{"compound": "H interstitial near the m-HfO2(001)/a-SiO2 interface", "system": "depth of 6.3 Å in amorphous SiO2 from interface 1, 1 O neighbor(s) in charge state +1, 1 Si neighbor(s) in charge state -1", "method": "TASK", "remark": "one site in one model; its depth differs with its charge; the same calculation in HSE06 missed its lab check", "transition level above valence band of monoclinic HfO2 (+1/-1) [eV]": 3.20}